DFT results

Formula & System & Method & Remark & Result \\
\hline
GeO2-on-germanium system with (001) substrate orientation & Ge atom (bonded to 4 Ge at 2.45 to 2.78 Å; 4.4 Å from the defect's centre; 5.2 Å into the Ge from the interface) at interstitial H (charge -1; 7.8 Å into the Ge from the interface) in a stack & PBEsol ΔSCF on HSE06 geometries & atoms' shifts narrowly missed their lab check; one small model of the interface & core-level Ge 2p binding-energy shift (relative to the same atom without the defect) -0.67 eV; initial-state part of the Ge 2p shift (relative to the same atom without the defect) -0.63 eV; final-state (screening) part of the Ge 2p shift (relative to the same atom without the defect) -0.04 eV \\
fully strained Si0.5Ge0.5 epilayer on (001)-oriented silicon & Ge atom (bonded to 2 Si at 2.40 to 2.41 Å and 2 Ge at 2.43 to 2.44 Å; 3.9 Å from the defect's centre; 4.9 Å into the Si0.5Ge0.5 from the interface) at a Si vacancy (charge -1; spin moment 1 μB; 2.1 Å into the Si0.5Ge0.5 from the interface) in a stack & r2SCAN ΔSCF on HSE06 geometries & atoms' shifts narrowly missed their lab check; one small model of the interface; the mean of any spin-split line & core-level Ge 2p binding-energy shift (relative to the same atom without the defect) -0.32 eV \\